Computed values

FeCo6NiPd (Cm) / r²SCAN / D_calc 9.300 g/cc / average distance from each atom to its closest neighbor 2.439 Å / cell parameter a 13.00 Å / lattice parameter b 2.548 Å / c-axis length 7.492 Å / lattice parameter β (conventional cell) 124.2 deg
NbPtSi (niobium platinum silicide) (Pnma, no. 62), (110)-oriented surface, thickness t = 8.2 Å / EV93 / calculated band gap Eg 0.00 eV
Hf5Ru4In intermetallic (P4/mmm, no. 123) / GGA-PBEsol / V/N 17.5 Å^3/atom
CdPd8Te6 (cadmium palladium telluride) (P1, no. 1), two solute atoms far from each other / HSE12s / D(E) averaged from about 0.4 eV below to about 0.4 eV above EF 0.371 states/eV per atom
Mg2MnCl6 (magnesium manganese chloride), neutral antisite magnesium on the chlorine sublattice (Mg_Cl) (next to 2 Mg and 1 Mn) in a sheet, 27 atoms/cell / r²SCAN (remark: doubtful) / valence band maximum below the vacuum level 4.29 eV
Pd3Bi2S2 (palladium bismuth sulfide) (I213, no. 199), neutral bismuth self-interstitial (Bi_i), vs. pure elements, 28 atoms/cell / HSE (remark: doubtful: it includes the strain energy of another functional's geometry) / formation energy 2.82 eV
Mg3Ge2 (magnesium germanide) (P43212, no. 96) / GGA-PBEsol / E_f -0.16 eV atom⁻¹
BiSbOS2 (Cmc21) / TASK / median optical excitation energy 4.914 eV